According to CCSD(T)//ωB97X-D3(BJ), the gas-phase ion-pair formation e⁻ + CoCp(CO)2 → CoCp(CO)⁻ + CO⁺ + e⁻ (remark: not checked against measurements; some of this molecule's thresholds have a large triples correction) has a thermochemical onset at 0 K of 14.83 eV.

At the transition-state theory on rev-vdW-DF2//r²SCAN+rVV10 level, the etch step (*N)3Si(OH) + H2O(g) → (*N)2Si(OH)2 + *NH (H2O breaking the Si-N back bond, with a neighbouring group of the surface as the proton's relay) on a-Si3N4 with 4.3 NH2/nm² and 4.3 NH/nm² (cleavage of the 1.75 Å bond of the Si initially coordinated by O at 1.65 Å and N at 1.74, 1.75 and 1.77 Å, cell area 1.16 nm²) (remark: r2SCAN+rVV10 missed its lab check on barriers; its edge-sharing tetrahedra may be unusually reactive; one patch of a glass that a learned potential made; one site of one small amorphous model; the surface is metastable, as it has a lower form) shows a log10 reaction rate (s⁻¹ per free site, from gas, 1 Torr, 25 °C) of -25.4, a log10 reaction rate (s⁻¹ per free site, from gas, 1 Torr, 250 °C) of -13.7, a log10 reaction rate (s⁻¹ per free site, from gas, 1 Torr, 600 °C) of -7.4, a log10 of the forward rate constant (s⁻¹) at 25 °C, starting from the adsorbed reactant of -22.8, a log10 of the forward rate constant (s⁻¹) at 250 °C, starting from the adsorbed reactant of -7.8 and a log10 of the forward rate constant (s⁻¹) at 600 °C, starting from the adsorbed reactant of 0.2.

At the r²SCAN level, an In atom (neighbours O at 2.10, 2.11, 2.14 and 2.14 Å; nearest metal In at 2.93 Å; 1.91 Å from the defect) at an O vacancy (charge +1; the missing O was bonded to 2 In and 1 Zn; nearest metals In at 1.9 Å, In at 1.9 Å, Zn at 2.9 Å, Zn at 3.4 Å and Ga at 3.6 Å) in amorphous-phase InGaZnO4 (remark: a learned potential made the glass; this form is never the stable one in HSE06) shows an integrated s spin density within the atom's PAW sphere of 0.037 electrons, a p-electron spin moment of the atom within its PAW sphere of 0.075 electrons and a d contribution to the atomic spin moment inside the PAW sphere of 0.014 electrons.

At the rev-vdW-DF2 level, an antiparallel bilayer of HfS2 on ZrS2 in AbC AcB stacking (sites lettered from the bottom, anions in capitals, strained to a common lattice) (remark: not checked against measurements) shows a potential step (top vacuum minus bottom vacuum) of 70.5 mV, an interlayer shear mode frequency in the rigid-layer approximation of 15.4 cm^-1 and a rigid-layer breathing mode frequency of 36.0 cm^-1.

According to CCSD(T)//ωB97X-D3(BJ), the electron-induced loss of a singly charged chlorine cation from gas-phase OsOCl3 leaving neutral OsOCl2 and 2 free electrons (remark: not checked against measurements; some of this molecule's thresholds have a large triples correction) has a thermochemical onset at 0 K of 15.31 eV.

At the r²SCAN+rVV10//rev-vdW-DF2 level, the reaction COH* → OH* + C* on Al-terminated Al3Ta(110) (remark: the same calculation in rev-vdW-DF2 missed its lab check) shows an activation barrier relative to the adsorbed reactant of 0.39 eV.

According to LDA, tetragonal (P42/nmc) HfO2 with B on 6.25% of the cation sites and compensating vacancies on 1.56% of the O sites (stress-free, one quasi-random Hf30B2O63 cell) (remark: not checked against measurements; the tetragonal cell is distorted, and is tetragonal only on average) has a shortest axis of the pseudocubic unit cell of 4.998 Å, a bpc (apc ≤ bpc ≤ cpc) of 5.010 Å and a longest cell edge in the pseudocubic setting of 5.113 Å.

According to r²SCAN, a Ga dangling bond (backed by two As and one O) near the interface of Al2O3 on Ga-terminated GaAs(001) (0.8 Å into the GaAs from interface 1, the upper cation-terminated (001) face of GaAs against Al2O3, total charge 0, reaction: Ga-H → bare Ga + H in a nearby bond) (remark: one path at one site in one model; the bonds that change differ from those named; a higher saddle may be missing; only H's modes are counted; not checked against measurements) has a zero-point energy contribution to the forward reaction barrier for hydrogen (¹H) of -0.029 eV, a zero-point energy correction to the forward activation energy, with deuterium of -0.020 eV, a ZPE correction to the reverse activation energy (H) of -0.035 eV, a zero-point contribution to the barrier of the back reaction with deuterium of -0.025 eV, a zero-point energy of the products minus that of the reactants, with hydrogen of 0.006 eV and a zero-point energy contribution to ΔE of reaction, with deuterium of 0.004 eV.